Computed values

At the rev-vdW-DF2//r2SCAN+rVV10 level, H2 adsorbed on a full inhibitor layer of acetylacetone (enol) (bound by Hacac + OH* → C5H7O2* + H2O; 2.5 per nm²) on Ru(0001) surface covered by disordered RuO₂ with 3.8 OH/nm² (Ru native-oxide model) (surface cell area 1.57 nm²) (remark: r2SCAN+rVV10 missed its lab check on layers' densities and losses; its electronic state is in doubt; one patch of a glass that a learned potential made) shows a non-dissociative adsorption energy (negative if bound) of -0.10 eV.
According to optB88-vdW//r2SCAN+rVV10, the reaction Ru(EtCp)2 → C14H17Ru* + H* (by C-H scission; Ru(EtCp)2 = bis(ethylcyclopentadienyl)ruthenium) at a full inhibitor layer of 1,3-diisopropylimidazol-2-ylidene (bound by IiPr → C9H15N2* + ½ H2; 1.9 per nm²) on clean (0001) surface of ruthenium (surface cell area 1.57 nm²) (remark: not checked against measurements) has an energy of the transition state with respect to the separated reactants of 0.72 eV, an energy barrier with respect to the adsorbed state of 1.61 eV, a ΔETS = ETS(with inhibitor) − ETS(without inhibitor), best site on each surface of 2.39 eV and a ΔE, separated reactants → adsorbed products of 0.22 eV.
According to rev-vdW-DF2//r2SCAN+rVV10, the reaction Hf(NMe2)4 → C8H23HfN4* + H* (by C-H scission; Hf(NMe2)4 = tetrakis(dimethylamido)hafnium) at a full inhibitor layer of (dimethylamino)trimethylsilane (bound by SiMe3(NMe2) → SiC5H14N* + H*; 2.7 per nm²) on bare CoSi2(111), ending in a Si-Co-Si trilayer (1.10 nm² cell) (remark: not checked against measurements; from a constrained structure, not a true saddle) has an energy of the transition state with respect to the separated reactants of 3.47 eV, an energy barrier with respect to the adsorbed state of 4.12 eV and a ΔETS = ETS(with inhibitor) − ETS(without inhibitor), best site on each surface of 5.39 eV.
At the rev-vdW-DF2//r2SCAN+rVV10 level, bis(2,4-dimethylpentadienyl)ruthenium adsorbed on amorphous Al₂O₃ with 7.2 OH/nm² (surface cell area 2.22 nm²) (remark: not checked against measurements; one patch of a glass that a learned potential made; the slab has a lower form) shows a non-dissociative adsorption energy (negative if bound) of -1.01 eV.
At the rev-vdW-DF2//r2SCAN+rVV10 level, Mo(CO)6 adsorbed on a full inhibitor layer of 1,3-dimethylimidazol-2-ylidene (bound by IMe → C5H7N2* + ½ H2; 3.4 per nm²), less one molecule per cell, on bare (100) face of TiN (surface cell area 1.78 nm²) (remark: not checked against measurements) shows a non-dissociative adsorption energy (negative if bound) of -0.74 eV.
At the r2SCAN+rVV10 level, the reaction Ru(EtCp)2 → C14H17Ru* + H* (by C-H scission, on the surface's metal atoms; Ru(EtCp)2 = bis(ethylcyclopentadienyl)ruthenium) at a full inhibitor layer of butanethiol (bound by BuSH → C4H9S* + ½ H2; 5.0 per nm²), less one molecule per cell, on Mo(110), with half a layer of O in threefold hollows (2×1) (1.82 nm² cell) (remark: not checked against measurements; the reference layer relaxed to a lower form) shows a ΔE, separated reactants → adsorbed products of 1.56 eV.
According to transition-state theory on optB88-vdW//r2SCAN+rVV10, tris(cyclopentadienyl)lanthanum adsorbed on a full inhibitor layer of (dimethylamino)trimethylsilane (bound by SiMe3(NMe2) + H* → SiC3H9* + C2H7N; 2.5 per nm²) on amorphous HfO₂ with 6.7 OH/nm² (surface cell area 1.19 nm²) (remark: not checked against measurements; one patch of a glass that a learned potential made; with estimated vibrations) has an Arrhenius activation energy of molecular desorption at 250 °C of 1.26 eV, a 150 °C rate constant for desorption as the intact molecule, as log10(k/s⁻¹) of 2.6, a 250 °C rate constant for desorption as the intact molecule, as log10(k/s⁻¹) of 5.5 and a 350 °C rate constant for desorption as the intact molecule, as log10(k/s⁻¹) of 7.4.
At the optB88-vdW//r2SCAN+rVV10 level, H2 adsorbed on wurtzite CoO(0001) with 5.7 bridging OH per nm² (a model of cobalt's native oxide), carrying the product of Ru(EtCp)2 → C14H17Ru* + H* (by C-H scission, and then H2O leaves to the gas, taking the surface's OH with it) (surface cell area 1.40 nm²) (remark: not checked against measurements; the precursor's own reaction is doubtful; this method nearly closes the oxide's gap) shows a non-dissociative adsorption energy (negative if bound) of -0.13 eV.
According to transition-state theory on r2SCAN+rVV10, the reaction MoCl5 → MoCl4* + Cl* at a full inhibitor layer of butanal (bound by butanal → C4H7O* + ½ H2; 6.1 per nm²) on clean (0001) surface of cobalt (1.47 nm² supercell, gas pressure 10 Pa) (remark: not checked against measurements; a product has no bond to the surface, and might desorb; an unconfirmed saddle; the adsorbed precursor is ionized, so this holds only at about one per cell; the inhibitors move aside, over an unknown barrier; the product can fall back, so it assumes a further step that takes 1 s; with estimated vibrations) has a log10(r_net / s⁻¹) per site at 250 °C, competing reactions neglected of -10.8, a log10(r_net / s⁻¹) per site at 400 °C, competing reactions neglected of -8.9 and a log10(r_net / s⁻¹) per site at 550 °C, competing reactions neglected of -9.6.
At the r2SCAN+rVV10 level, a full inhibitor layer of bis(dimethylamino)dimethylsilane (bound by SiMe2(NMe2)2 → SiC4H12N* + C2H6N*) on clean c-TaN(100), distorted (1.54 nm² supercell, coverage of 1.3 molecules/nm²) (remark: its electronic state is in doubt) shows a largest gap diameter with the least tightly bound molecule missing of 6.9 Å, a θ_vdW of 0.80, a largest opening diameter of 3.5 Å and an average layer height above the surface, taken at the molecules' uppermost atoms of 4.0 Å.
At the transition-state theory on HSE06-D3(BJ)//r2SCAN+rVV10 level, the reaction N-H* + Al(iBu)3 → N-Al(iBu)2* + isobutane (Al(iBu)3 = triisobutylaluminium) on amorphous Si₃N₄, surface groups: 4.3 NH₂/nm² + 4.3 NH/nm² (2.33 nm² supercell, gas pressure 10 Pa) (remark: r2SCAN+rVV10 missed its lab check on sticking probabilities; a lower path may exist; its edge-sharing tetrahedra may be unusually reactive; one patch of a glass that a learned potential made; the slab has a lower form) shows an Arrhenius activation energy for reaction from the adsorbed state (250 °C) of 1.10 eV, a base-10 logarithm of the unimolecular rate constant from the adsorbed state in s⁻¹ at 250 °C of 0.1, a log10 of the back-reaction rate constant in s⁻¹ at 250 °C of -8.5 and a log10 of the reactive uptake coefficient at 250 °C of -0.4.
At the optB88-vdW//r2SCAN+rVV10 level, the reaction O-H* + Hf(NMe2)4 → O-Hf(NMe2)3* + HNMe2 (Hf(NMe2)4 = tetrakis(dimethylamido)hafnium) at a full inhibitor layer of pyridine (bound by pyridine → C5H4N* + H*; 2.0 per nm²) on OH-terminated a-MoO₃ (4.1 OH/nm²) as a model for molybdenum native oxide (surface cell area 1.46 nm²) (remark: not checked against measurements; a structure isn't fully relaxed; its electronic state is in doubt; one patch of a glass that a learned potential made) shows a ΔE, separated reactants → adsorbed products of -2.33 eV.
At the r2SCAN+rVV10 level, the reaction O-H* + Mn(EtCp)2 → O-Mn(EtCp)* + EtCpH (Mn(EtCp)2 = bis(ethylcyclopentadienyl)manganese) on methylated amorphous SiO2 (a model of SiOCH), with 2.8 Si-CH3 and 1.4 OH per nm² (1.45 nm² cell) (remark: not checked against measurements; one patch of a glass that a learned potential made; the gas's spin state is unsure; the slab may have a lower form) shows a ΔE, separated reactants → adsorbed products of -1.29 eV, a reaction energy from the separated reactants to the separated products of -0.40 eV and an overall energy change from isolated reactants to isolated products (with annealing of the surface) of -0.57 eV.
At the rev-vdW-DF2//r2SCAN+rVV10 level, the reaction HfCl4 → HfCl3* + Cl* at a full inhibitor layer of 1,3-diisopropylimidazol-2-ylidene (bound by IiPr → IiPr*; 1.3 per nm²) on clean (111) surface of copper (surface cell area 1.48 nm²) (remark: not checked against measurements) shows a ΔE, separated reactants → adsorbed products of -0.61 eV.
According to r2SCAN+rVV10, MoCl5 adsorbed on a full inhibitor layer of butanethiol (bound by BuSH → C4H9S* + ½ H2; 6.5 per nm²), less one molecule per cell, on bare (110) face of NiAl (surface cell area 0.92 nm²) (remark: not checked against measurements; the adsorbed precursor is ionized, so this holds only at about one per cell; the reference layer relaxed to a lower form) has a non-dissociative adsorption energy (negative if bound) of -1.68 eV.
According to optB88-vdW//r2SCAN+rVV10, tricarbonyl(trimethylenemethane)ruthenium adsorbed on a full inhibitor layer of aniline (bound by aniline → aniline*; 1.3 per nm²), less one molecule per cell, on bare Ir(111) (1.59 nm² cell) (remark: not checked against measurements) has a non-dissociative adsorption energy (negative if bound) of -2.69 eV.
According to transition-state theory on HSE06-D3(BJ)//r2SCAN+rVV10, the reaction O-[C3H9Si]* + Hf(NMe2)4 → O-Hf(NMe2)3* + [C3H9Si]NMe2 (Hf(NMe2)4 = tetrakis(dimethylamido)hafnium) at a full inhibitor layer of (dimethylamino)trimethylsilane (bound by SiMe3(NMe2) + H* → SiC3H9* + C2H7N; 2.5 per nm²), less one molecule per cell, on amorphous Si₂N₂O surface terminated with 1.7 NH₂, 3.4 OH and 3.4 NH groups per nm² (1.18 nm² supercell, gas pressure 10 Pa) (remark: not checked against measurements; from a constrained structure, not a true saddle; its edge-sharing tetrahedra may be unusually reactive; one patch of a glass that a learned potential made; the slab has a lower form; with estimated vibrations) has a log10(r_net / s⁻¹) per site at 150 °C, competing reactions neglected of -27.9, a log10(r_net / s⁻¹) per site at 250 °C, competing reactions neglected of -23.9 and a log10(r_net / s⁻¹) per site at 350 °C, competing reactions neglected of -21.1.
According to optB88-vdW//r2SCAN+rVV10, tetrakis(dimethylamido)hafnium adsorbed on bare β-Mo2N(001) (1.44 nm² cell) (remark: not checked against measurements; its electronic state is in doubt; r2SCAN+rVV10's magnetism here may be an artefact; the slab has a lower form) has a non-dissociative adsorption energy (negative if bound) of -3.63 eV.
According to optB88-vdW//r2SCAN+rVV10, triethylaluminium adsorbed on a full inhibitor layer of aniline (bound by aniline → C6H6N* + ½ H2; 2.7 per nm²), less one molecule per cell, on clean (110) surface of tungsten (surface cell area 1.48 nm²) (remark: not checked against measurements) has a non-dissociative adsorption energy (negative if bound) of -1.74 eV.
At the transition-state theory on optB88-vdW//r2SCAN+rVV10 level, the reaction MoO2Br* + H2 → MoHOBr(OH)* on O-MoO₂Br*-bearing amorphous TiO₂ surface with 4.1 OH per nm², made by O-H* + MoO₂Br₂ → O-MoO₂Br* + HBr (1.46 nm² supercell, gas pressure 10 Pa) (remark: not checked against measurements; one patch of a glass that a learned potential made; the precursor's own reaction is doubtful; with estimated vibrations) shows a base-10 logarithm of the unimolecular rate constant from the adsorbed state in s⁻¹ at 250 °C of -6.2.
At the transition-state theory on r2SCAN+rVV10 level, the reaction Mo(NMe2)3* + H2 → MoH(NMe2)2* + HNMe2 (with further changes of bonds) on hydroxylated monoclinic ZrO2(-111), with 4.5 bridging OH per nm², carrying the product of O-H* + Mo(NMe2)4 → O-Mo(NMe2)3* + HNMe2 (1.33 nm² supercell, gas pressure 10 Pa) (remark: not checked against measurements; a barrierless path may exist; a bond of the adsorbed molecule is much longer than in the gas; includes a rearrangement of the surface; the precursor's own reaction is doubtful) shows an Arrhenius activation energy for reaction from the adsorbed state (250 °C) of 0.93 eV, a log10 of the forward prefactor in s⁻¹ at 250 °C, with the adsorbed state as the initial state of 13.1 and a base-10 logarithm of the unimolecular rate constant from the adsorbed state in s⁻¹ at 250 °C of 4.2.
At the HSE06-D3(BJ)//r2SCAN+rVV10 level, the reaction Ru(tmm)(CO)3 → Ru(tmm)(CO)2* + CO (Ru(tmm)(CO)3 = tricarbonyl(trimethylenemethane)ruthenium) at a full inhibitor layer of aniline (bound by aniline + OH* → C6H6N* + H2O; 3.3 per nm²), less one molecule per cell, on hexagonal-phase La₂O₃(0001) hydroxylated to 10.0 OH groups/nm² (surface cell area 1.20 nm²) (remark: not checked against measurements; the slab has a lower form; the surface has many forms, and lower ones may exist) shows an energy of the transition state with respect to the separated reactants of 1.10 eV, an energy barrier with respect to the adsorbed state of 1.98 eV, a ΔETS = ETS(with inhibitor) − ETS(without inhibitor), best site on each surface of 0.45 eV, a ΔE, separated reactants → adsorbed products of 0.98 eV and a reaction energy from the separated reactants to the separated products of 0.91 eV.
At the r2SCAN+rVV10 level, the reaction Hf(NMe2)4 → C8H23HfN4* + H* (by C-H scission; Hf(NMe2)4 = tetrakis(dimethylamido)hafnium) at a full inhibitor layer of aniline (bound by aniline → C6H6N* + ½ H2; 3.0 per nm²) on clean (111) surface of rhodium (surface cell area 0.99 nm²) (remark: r2SCAN+rVV10's magnetism here may be an artefact) shows a Bader atomic charge of the Rh atom taking part in the reaction, at the transition state of -0.01 e, a Bader atomic charge of the C atom taking part in the reaction, at the transition state of 0.62 e and a Bader atomic charge of the H atom taking part in the reaction, at the transition state of -0.16 e.
According to rev-vdW-DF2//r2SCAN+rVV10, the reaction C5H7O2* + H2O → Hacac + OH* at a full inhibitor layer of acetylacetone (enol) (bound by Hacac → C5H7O2* + H*; 2.6 per nm²) on bare (001) face of TiSi₂ in the C54 structure (Strukturbericht notation) (surface cell area 1.57 nm²) (remark: r2SCAN+rVV10 missed its lab check on layers' densities and losses; a structure isn't fully relaxed; the slab has a lower form) has a ΔE, separated reactants → adsorbed products of -0.19 eV and an energy required to desorb the gaseous product of 1.52 eV.
According to transition-state theory on r2SCAN+rVV10, the reaction [C4H9S]* + HfCl4 → Cl* + [C4H9S]HfCl3 at a full inhibitor layer of butanethiol (bound by BuSH + NH2* → C4H9S* + NH3; 3.4 per nm²) on Si(100)(2×1) saturated with one NH₂/H pair per dimer (all NH₂ on one side of the row) (1.18 nm² supercell, gas pressure 10 Pa) (remark: not checked against measurements; an unconfirmed saddle; with estimated vibrations) has an Arrhenius activation energy for reaction from the adsorbed state (250 °C) of 1.44 eV, a log10 of the forward prefactor in s⁻¹ at 250 °C, with the adsorbed state as the initial state of 13.1, a base-10 logarithm of the unimolecular rate constant from the adsorbed state in s⁻¹ at 250 °C of -0.8, a log10 of the back-reaction rate constant in s⁻¹ at 250 °C of 6.7 and a log10 of the reactive uptake coefficient at 250 °C of -9.8.